Simulation summary

Calculations on a Sn dopant on an Al site in aluminum arsenide (AlAs) (Sn doping level: 12.5%) with DFT (r2SCAN) yield a calculated largest gap near EF of 0.890 eV and a calculated occupied-unoccupied gap of 0.000 eV. When undoped AlAs (F-43m) is measured, the band gap is 2.17 eV (298 K).
With vdW-DF3-opt2, we obtain for a neutral Kr interstitial in potassium zinc oxide (K₂ZnO₂) (Ibam, orthorhombic) (30-atom supercell, referenced to the pure elements) (remark: doubtful: it includes the strain energy of another functional's geometry) an E_form of 2.77 eV.
Calculations on the (001) face of palladium arsenide (Pd₄As) (P-42₁c, tetragonal) (11.3 Å thin film) with hybrid DFT (HSE06) yield a density of states within about 0.2 eV of the Fermi energy of 0.415 states/eV per atom.
With PET-MAD-S 1.6 (machine-learned potential), we obtain for radium gallium arsenide (RaGaAs) (P3m1, trigonal) a single-crystal elastic constant C44 of 24.41 GPa, a Voigt-Reuss-Hill Poisson ratio ν_VRH of 0.355, a longitudinal sound velocity vl (polycrystalline) of 2.887 km s⁻¹, a speed of sound (shear waves, polycrystal) of 1.370 km s⁻¹ and a Debye temperature (elastic) of 146.6 K.
Calculations on the (010) surface of MgCd4Se5 (Cm) (6.4 Å film) with hybrid DFT (HSE06) yield a conduction band minimum below the vacuum level of 3.71 eV.
With HSE06+D3(BJ), we obtain for a Sb dopant on a Nb site (3-fold site) in Nb₂W₂S₇Te (P3m1, trigonal) (Sb doping level: 25%) a density of states within about 0.4 eV of the Fermi energy of 0.281 states/eV per atom.
With DFT (r2SCAN), we obtain for a neutral O interstitial in intermetallic CaPtZnAl₂ (I4mm, tetragonal) (25 atoms/cell) a density of states within about 0.4 eV of the Fermi energy of 0.407 states/eV per atom.
Calculations on a neutral Ta vacancy in ordered Ta₀.₄Nb₀.₆Ru (P2/m, monoclinic) (30-atom supercell, referenced to the pure elements) with PET-OMAD-S (machine-learned potential) yield an E_form of 2.82 eV.
With DFT (PBEsol), we obtain for the neutral Pt self-interstitial in CaPt₂GeSi (P4/nmm, tetragonal) (30-atom supercell, referenced to the pure elements) an E_form of 1.05 eV.
With DFT (r2SCAN), we obtain for a Hf dopant on a Zr site (12-fold site) in ordered Zr₀.₇₅Ti₀.₂₅Rh (P4/mmm, tetragonal) (substitution level 1/12) a substitution energy of -0.15 eV.
Calculations on the (110) face of intermetallic Zr₄Ru (I4/m, tetragonal) (11.0 Å thin film) with rev-vdW-DF2 yield a density of states within about 0.2 eV of the Fermi energy of 1.063 states/eV per atom.
Calculations on an O dopant on a N site (site 2 of 3) in zinc molybdenum nitride (Zn₃MoN₄) (Pmn2₁, orthorhombic) (substitution level 1/16) with mBJ yield a net magnetic moment of the simulation cell (spin only) of 1 μB and a maximum atom-resolved spin moment of 0.721 μB.
With OFR2, we obtain for a neutral B interstitial in scandium hafnium nitride (ScHf₆N₈) (Fm-3m, cubic) (60 atoms/cell) (remark: doubtful) a density of states within about 0.4 eV of the Fermi energy of 0.179 states/eV per atom.
With r2SCAN+SOC, we obtain for Cu substituting for Si in BaSi2 (P6/mmm) (1 in 24) (remark: doubtful: the cells may differ in a second way, such as a distortion that only some of them made, so their differences needn't come from the stated change) a substitution energy of -0.99 eV.
Calculations on intermetallic Pt₃Sn₂ (Pnma, orthorhombic) with HISS yield a calculated energy gap of 0.00 eV.
Calculations on a thin (110)-oriented layer of intermetallic Fe₄PtNi (approximately 8 Å thick, indexed in the ordered unit cell, with Ru on the outermost Fe sites) with DFT (r2SCAN) (remark: doubtful) yield a WF of 5.30 eV.
With r2SCAN-L, we obtain for a Ta dopant on a Zr site (15-fold site) in magnesium zirconium nitride (MgZr₃N) (Cmcm, orthorhombic) (substitution level 1/18) (remark: doubtful: it includes the strain energy of another functional's geometry) a substitution energy of 0.86 eV.
Calculations on a two-dimensional (2D) nanosheet of ReOF₂ (C2/m, monoclinic) (2-layer-thick film) with rVV10 yield a density of states within about 0.2 eV of the Fermi energy of 0.239 states/eV per atom.
With DFT (PBEsol), we obtain for intermetallic Sr₂Au₃Ga₆ (P-62m, hexagonal) a frequency of the lowest Γ-point optical mode (negative values denote imaginary frequencies) of 45.55 cm^-1.
Calculations on intermetallic Ti₃Nb₂Cr₂ (C2/m, monoclinic) with MACE-MPA-0 (machine-learned potential) yield a mean atomic volume of 15.8 Å^3/atom.
With hybrid DFT (HSE06), we obtain for a Br dopant on an O site (site 3 of 3) in MgSeO₄ (Pnma, orthorhombic) (substitution level 1/32) a substitution energy of 3.47 eV.
With hybrid DFT (HSE06), we obtain for a neutral Al vacancy (5-fold site) in SrAgAl6 (P4/mmm) (32-atom cell, from the pure elements) (remark: doubtful: it includes the strain energy of another functional's geometry) an E_form of 1.22 eV.
Calculations on the (100) surface of YbRu2Ge2 (I4/mmm) (8.4 Å film) with DFT (r2SCAN) yield a WF of 4.29 eV.
Calculations on Lu₅Si₃O (Fmmm, orthorhombic) with hybrid DFT (HSE06) yield a density of states within about 0.4 eV of the Fermi energy of 0.496 states/eV per atom.